Computed values

triclinic RaI₂Br₂ [P1] by SCAN+rVV10 (remark: doubtful: it includes the strain energy of another functional's geometry) => enthalpy of mixing ΔH_mix from the P-1 end members RaI₄ and RaBr₄ -10.16 meV per atom